| compound | space group | system | observed | theory | remark | result |
|---|---|---|---|---|---|---|
| Rh3In4 | Cmmm | - | - | OFR2 | - | density of states within about 0.2 eV of the Fermi level 0.474 states/eV per atom |
| BaSrHfNbO<sub>6</sub> | F-43m, no. 216 | - | - | SCAN | - | volume 13.9 Å³/atom |
| MgLuZn | P-62m, no. 189 | - | - | GGA-PBEsol | without LO-TO splitting | highest zone-center phonon frequency 271 cm-1 |
| IrPdMg<sub>2</sub> | Fm-3m, no. 225 | - | - | DFT-LDA | - | formation energy -0.51 eV/atom |
| Y<sub>2</sub>Sc<sub>2</sub>As<sub>3</sub>S | Cmmm, no. 65 | - | - | BEEF-vdW | - | density of states within about 0.4 eV of the Fermi level 0.294 states/eV per atom; highest zone-centre vibration of the computed cell 298.2 cm⁻¹ |
| BaCaBi<sub>2</sub>O<sub>4</sub>I<sub>2</sub> | Amm2, no. 38 | - | - | GGA-PBEsol | - | bulk modulus 41 GPa |
| β-hafnium molybdate | C2/c, no. 15 | +1% equibiaxial strain in (001) | - | HSE06 hybrid DFT | - | calculated band gap 4.34 eV |
| Pb5S3Se2 | R-3m | - | - | optB88-vdW | - | lowest optical phonon at the zone centre (negative if imaginary) 24.09 cm⁻¹ |
| SrYCuSe<sub>3</sub> | Cmcm, no. 63 | - | - | PET-OMat-S (machine-learned potential) | - | shear modulus (Hill average) 23.44 GPa; Young's modulus (Hill average) 60.42 GPa; Poisson's ratio (Hill average) 0.289; longitudinal speed of sound in a polycrystal 3.842 km/s; transverse speed of sound in a polycrystal 2.094 km/s; elastic Debye temperature 238.8 K |
| GaAl5SbAs5 | P3m1 | -3% biaxial strain in the (0001) plane | - | HSE06 hybrid DFT | - | strain normal to the (0001) plane 1.367 % |
| TiAgAl5 | P4/mmm | - | - | SevenNet-0 (machine-learned potential) | - | bulk modulus 93 GPa |
| TaNb2W2Mo | Amm2 | - | - | r2SCAN+SOC | - | formation energy -0.08 eV/atom |
| Ag2Se | P-3m1 | - | - | GGA-PBEsol | - | density of states within about 0.2 eV of the Fermi level 0.278 states/eV per atom; mean Fermi velocity 4.613 10⁵ m/s |
| Fe<sub>2</sub>Co<sub>3</sub>Ge | P-3m1, no. 164 | - | - | DFT-LDA | doubtful: it includes the strain energy of another functional's geometry | formation energy -0.08 eV/atom |
| Ag2CdSiS4 | Pmn21 | - | - | r2SCAN+D4 | - | hole mass (harmonic mean over directions) 0.892 m_e |
| ScSbO4 | Cmmm | -3% biaxial strain in the (010) plane, other dimensions held | - | DFT-LDA | - | calculated smallest direct gap 1.962 eV |
| SrZn<sub>2</sub>Cl<sub>4</sub>F<sub>2</sub> | C2/m, no. 12 | - | - | AM05 | - | calculated band gap 4.18 eV |
| Ba2CaAl2As4 | C2/m | - | - | GGA-PBEsol | - | formation energy -0.97 eV/atom |
| Zr2CoSi2 | C2/m | +1.6% uniaxial strain along [010], other dimensions held | - | r2SCAN meta-GGA | without LO-TO splitting | highest zone-center phonon frequency 406 cm-1 |
| Li<sub>2</sub>ZnSiSe<sub>2</sub>S<sub>2</sub> | C2, no. 5 | - | - | r2SCAN meta-GGA | - | static dielectric constant 7.5 |
| Hg<sub>4</sub>CdSSe<sub>4</sub> | Imm2, no. 44 | - | - | r2SCAN meta-GGA | - | volume 28.8 Å³/atom |
| copper zinc silicon sulfide (Cu<sub>2</sub>ZnSiS<sub>4</sub>) | Pc, no. 7 | -1.2% equibiaxial strain in (100) | unstrained Cu2ZnSiS4 (α, orthorhombic): band gap 3.25 eV | DD-r2SCANH | - | calculated band gap 3.31 eV |
| Pb6SSe3Te2 | Pmm2 | - | - | r2SCAN meta-GGA | - | formation energy -0.60 eV/atom |
| Cs<sub>2</sub>AsCl<sub>5</sub> | I4mm, no. 107 | - | - | GGA-PBEsol | - | mean electron effective mass 1.59 m_e |